First-principles data

Within AM05, Pt_Ni (next to 6 Fe, 4 Mn and 4 Ni) in Fe3MnNi2 (P4mm) (25% Pt) is found to have a mean density of states in a window of roughly ±0.4 eV centred on EF of 1.153 states/eV per atom, a spin polarisation near the Fermi level of -38.01 %, a cell spin magnetic moment of 25.22 μ_B and a maximum local spin moment of 3.141 μ_B. Ru_Ir in Al4CoIrNi2 (R-3m) (1 in 4) was studied in HSE06, where its mean density of states in a window of roughly ±0.4 eV centred on EF equals 0.172 states/eV per atom, its spin polarisation near the Fermi level equals 31.45 %, its cell spin magnetic moment equals 9.024 μ_B and its maximum local spin moment equals 1.576 μ_B. A (10-10) slab of CuIn3La3Pt2 (P-62m) (13.3 Å film) was studied in AM05, where its mean density of states in a window of roughly ±0.2 eV centred on EF equals 0.730 states/eV per atom. Ag_V in B-vanadia (1 in 8) was studied in r2SCAN, where its unit-cell parameter a equals 12.01 Å, its unit-cell parameter b equals 4.670 Å, its c-axis lattice parameter equals 5.290 Å, its doped-site bond distance d_avg, averaged over the 3 nearest neighbours equals 1.985 Å and its change in cell volume per atom equals 1.168 %. K_Sr in AgSiSr (P63/mmc) (1 in 8) was studied in PBEsol, where its mean density of states in a window of roughly ±0.4 eV centred on EF equals 0.720 states/eV per atom. A (010) slab of C6Hf5Sc (C2/m) (9.8 Å film) was studied in HSE12s, where its mean density of states in a window of roughly ±0.2 eV centred on EF equals 0.294 states/eV per atom. HfPt3S8 (C2/m) was studied in r²SCAN+D3(BJ), where its atomic volume equals 20 A^3/atom. Within HISS, RhCo2Al4 (R-3m) is found to have a mean density of states in a window of roughly ±0.4 eV centred on EF of 0.412 states/eV per atom. GeMgY (I4/mmm) was studied in r2SCAN, where its unit-cell parameter a equals 4.183 Å and its c-axis lattice parameter equals 15.26 Å. Within LDA, Zn4Sn2SiGeN8 (Pm) is found to have a calculated bandgap of 1.0 eV. Within PBEsol, a (100) slab of AgCoY4 (C2/c) (8.1 Å film) (remark: doubtful: the cells may differ in a second way, such as a distortion that only some of them made, so their differences needn't come from the stated change) is found to have an electron work function of 3.2 eV. Within r2SCAN, As substituting for Au (4-fold site) in Ni3Au3Te8 (R-3m) (1 in 6) is found to have a mean density of states in a window of roughly ±0.4 eV centred on EF of 0.603 states/eV per atom. ScZr8 (P6/mmm) was studied in PBEsol (remark: without LO-TO splitting), where its top zone-centre optical mode equals 190 cm-1. Within optB86b-vdW, a (110) slab of IrO4Ru (I41md) (6.7 Å film) is found to have a mean density of states in a window of roughly ±0.2 eV centred on EF of 0.804 states/eV per atom. Au8TaZr (Cmmm) was studied in PET-OMAD-S (machine-learned potential), where its B0 equals 161 GPa. Se_N in anti-NiAs-type niobium(III) nitride (1 in 18) was studied in HSE06, where its energy of substitution equals 5.7 eV. Ga2GeLaPt (Fmm2) was studied in WC, where its mean density of states in a window of roughly ±0.4 eV centred on EF equals 0.344 states/eV per atom. Within PBEsol, Mg3Au2Ge4 (C2/m) is found to have an atomic volume of 19 A^3/atom. A (110) slab of Be2SeTe (I-42d) (9.5 Å film) was studied in SevenNet-l3i5 (machine-learned potential), where its γ_surf equals 0.4 J m⁻². Sn substituting for Ti in Ti3N (R-3c) (1 in 24) was studied in N12, where its mean density of states in a window of roughly ±0.4 eV centred on EF equals 0.853 states/eV per atom. Within HSE06, a (110) slab of Se3Ta2 (P21/m) (11.9 Å film) (remark: doubtful: this k-mesh is coarse for a metal) is found to have a CBM depth below vacuum of 3.3 eV. A slab model of the (010) surface of AcLaS4 (about 8 Å thick (on the ordered crystal's own axes), with Y for the outermost Ac) was studied in r2SCAN, where its ionization energy equals 4.8 eV. Within MACE-MPA-0 (machine-learned potential), a (110) slab of AlCoCuRu (F-43m) (4.1 Å film) is found to have a γ_surf of 1.8 J m⁻². Within r2SCAN, Ag_Cu in CaCuO4Pt (Imma) (1 in 4) (remark: doubtful: the moment doesn't fit the electron count, so bands are partly filled on this k-mesh) is found to have a cell spin magnetic moment of 3.332 μ_B and a maximum local spin moment of 0.618 μ_B.